DFT results

1. individual P atom on the (111) surface of Cu: r²SCAN+rVV10 (remark: not checked against measurements) energy of adsorption from the free atom (negative for stable adsorption) -3.856 eV
2. individual Al atom on the (110) surface of W: r²SCAN+rVV10 (remark: this method missed its lab check on metal adatoms) energy of adsorption from the free atom (negative for stable adsorption) -4.367 eV
3. one Ru adatom on Ru(0001) with substitutional W at x = 0.25 in the first atomic layer: RPBE (remark: the same calculation in r2SCAN+rVV10 missed its lab check on metal adatoms; the added element's arrangement is assumed) energy of adsorption from the free atom (negative for stable adsorption) -5.091 eV
4. individual Cu atom on the (110) surface of Mo: r²SCAN+rVV10 (remark: this method missed its lab check on metal adatoms) energy of adsorption from the free atom (negative for stable adsorption) -3.744 eV
5. isolated Co adatom on Ta(110) with 25% Al in the top layer: r²SCAN+rVV10 (remark: this method missed its lab check on metal adatoms; the added element's arrangement is assumed) energy of adsorption from the free atom (negative for stable adsorption) -4.570 eV
6. isolated Mo adatom on Ir(111) covered with 0.25 ML of I: RPBE (remark: the same calculation in r2SCAN+rVV10 missed its lab check on metal adatoms; the adatom is metastable, as it's lower once it enters or rearranges the surface; the added element's arrangement is assumed) energy of adsorption from the free atom (negative for stable adsorption) -4.810 eV